When HfWN2 (space group P4/mmm) is calculated with SevenNet-l3i5 (machine-learned potential), the ΔE<sub>f</sub> is -0.84 eV atom⁻¹. We ran DFT (PBE) on FePtSb (space group No. 189) and found that its ΔE<sub>f</sub> is 0.15 eV atom⁻¹. When SiGe<sub>5</sub>N<sub>8</sub> (space group No. 6) (-0.75% strain applied along the [001] axis) is calculated with DFT (PBEsol), the volume is 12.0 Å^3/atom. We ran DFT (PBEsol) on a two-dimensional (2D) nanosheet of ScTeCl (biaxial strain ε<sub>∥</sub> = +1%) and found that its E(ε) − E(0) is 1.307 meV atom⁻¹ and its average in-plane stress σ<sub>2D</sub> (+ tensile, − compressive) is 0.516 N/m. When GeSi<sub>2</sub>O<sub>6</sub> (space group No. 5) (ε<sub>biax</sub> = +2% in the (001) plane) is calculated with PET-MAD-S 1.6 (machine-learned potential), the volume is 13.4 Å^3/atom. We ran DFT (LDA) on Ca<sub>2</sub>CdSnS<sub>4</sub> (space group No. 123) and found that its ΔE<sub>f</sub> is -1.45 eV atom⁻¹. We ran PBE0@PBE on a sheet of ZrS2 (+1% biaxial strain in its plane) and found that its calculated E<sub>gap</sub> is 2.90 eV. We ran DFT (PBEsol) on h-ScN (space group P63/mmc) (-3% uniaxial strain along [0001], other dimensions held) and found that its avg. NN distance r<sub>NN</sub> is 2.131 Å, its shortest Sc–X distance (X in the first shell) is 2.131 Å and its largest Sc–ligand distance in the first coordination shell is 2.160 Å.